Simulation summary

## MgSn3Ge2Si2N8 (#1)
DFT (PBE) results
remark: doubtful: the cell and its end members may not have kept one structure
excess enthalpy over a mechanical mixture of Pc Mg2GeSiN4 and Pc Sn2GeSiN4: 86.59 meV/atom